Calculated properties

r²SCAN+rVV10 predicts that a single Hf adatom supported on a MoS₂ monolayer sheet (remark: the adatom is metastable, as it's lower once it enters or rearranges the surface) has a minimum adatom–S distance in the ground-state adsorption geometry of 2.27 Å, a z_ad − z_top(clean) at the lowest-energy site of 1.19 Å, a Bader charge at the lowest-energy site of 1.68 e and an adatom local spin magnetic moment, magnitude, by Hirshfeld analysis at the energetically most favourable site of 0.00 Bohr magnetons.